{"compound": "Ga2Al2AsSb3", "space_group": "P3m1, No. 156", "system": "biaxially strained by +2% in the (11-20) plane, cell otherwise fixed", "method": "GGA-PBEsol", "density of states within about 0.2 eV of the Fermi energy [states/eV per atom]": 0.034, "strain energy [meV atom⁻¹]": 8.797, "mean biaxial stress (tension positive) [GPa]": 2.468}
{"compound": "Zr2PtPd", "space_group": "Cmmm, No. 65", "system": "at the lattice parameters of Ti2PtPd", "method": "r²SCAN", "density of states within about 0.2 eV of the Fermi energy [states/eV per atom]": 0.715, "mean Fermi velocity ⟨vF⟩ [10⁵ m/s]": 6.068, "orientationally averaged unscreened plasma frequency [eV]": 7.346, "direction-averaged ρλ [10⁻¹⁶ Ω m²]": 6.195}